formula & system & method & remark & result \\
\hline
clean NiO(100) surface & etch step HBr(g) → Br (on 1 Ni) + H (on 1 O) (HBr splitting its H-Br bond, starting over Ni and O), 1.38 nm^2 surface supercell & r²SCAN+rVV10 & not checked against measurements; no Hubbard U; no saddle was found & barrier height measured from the initial state of the reaction path 0.00 eV \\
AlN(0001) with 3/4 ML NH$_2$ and 1/4 ML NH$_3$ on the top-layer Al atoms & reaction N-H* + HfCp2Me2 → N-Hf(C5H5)2Me* + CH4 (HfCp2Me2 = bis(cyclopentadienyl)dimethylhafnium), simulation cell cross-section 1.00 nm² & r²SCAN+rVV10 & this method missed its lab check on barriers; a higher saddle may lie on the way; an approximate top, which may be no true saddle; the polar slab has an unscreened field; the saddle may be that of another motion & barrier height measured from the adsorbed state 2.32 eV; apparent activation energy relative to the separated reactants 1.63 eV \\